Simulation summary

InAsSe3 (Pmn21), orbitals: As In Se
functional: r²SCAN+rVV10
monolayer VBM Se(p) fraction: 98 %
As s contribution to the monolayer conduction band minimum: 5 %
As p-orbital character of the CBM in the freestanding monolayer: 45 %
In s contribution to the monolayer conduction band minimum: 2 %
In p-orbital character of the CBM in the freestanding monolayer: 1 %
Se s contribution to the monolayer conduction band minimum: 6 %